DFT results

LiLu4ScS8 [F-43m] by optB88-vdW → formation energy -2.20 eV/atom
TaMoC$_2$ [P4/mmm, #123], +1% uniaxial deformation along [110] by r2SCAN+D3(BJ) → volume 10.7 Å³/atom